amorphous Si3N4 surface with 4.3 NH2 nm⁻² and 4.3 NH nm⁻², Mo(CO)6 adsorbed on a full inhibitor layer of acetylacetone (enol) (bound by Hacac + NH2* → C5H7O2* + NH3; 3.4 per nm²), less one molecule per cell,, 1.16 nm² cell by rev-vdW-DF2//r2SCAN+rVV10 (remark: not checked against measurements; one patch of a glass that a learned potential made; the slab has a lower form) => molecular E_ads, negative for exothermic adsorption -0.55 eV
amorphous InGaZnO4, O atom (bonded to 1 In, 1 Ga and 2 Zn; 2.85 Å from the defect) at an O vacancy holding one H (charge -1; as H on metal; the missing O was bonded to 1 In, 1 Ga and 1 Zn; nearest metals In at 1.8 Å, Zn at 1.9 Å, Ga at 2.1 Å, In at 2.7 Å and In at 3.5 Å) by r²SCAN (remark: such values missed their lab check; a learned potential made the glass; it may ionize in a larger cell; metals trap two of the electrons, and in HSE06 such forms are almost never as stable as charge +1) => ¹⁷O quadrupolar coupling constant C_Q -1.26 MHz, quadrupolar asymmetry 0.10
hydroxylated (101) face of α-cristobalite (SiO2) bearing 4.9 Q³ silanols per nm², etch step (*CH2)SiF2(CH3) + H2O(g) → *CH3 + SiF2(CH3)(OH)(g) (H2O breaking the last Si-C back bond), 1.63 nm² cell by HSE06-D3(BJ)//r2SCAN+rVV10 => theoretical pre-reaction bandgap of the thin slab with surface states 7.41 eV, HOMO level of the slab before the etch step (E_vac = 0) -8.80 eV, slab LUMO energy vs. vacuum before the reaction step -1.39 eV, theoretical thin-slab band gap including surface states at the transition state 5.68 eV, theoretical electronic band gap of the thin slab model at the end of the step, including surface states, with any evolved gas removed 7.48 eV, highest occupied energy level of the slab relative to vacuum after the reaction step and removal of any gaseous product -8.80 eV
the reaction CCHCCHCC* → CCHCC* + CHC* on Ru(10-15) by r2SCAN+rVV10//rev-vdW-DF2 (remark: not checked against measurements) => reaction energy at infinite separation of the adsorbed species -0.60 eV